{"formula": "zinc-blende InSb", "sg": "F-43m", "case": "interstitial O", "xc": "DD-RSH-CAM", "O–Sb nearest-neighbour bond length for charge 0 [angstrom]": 1.90}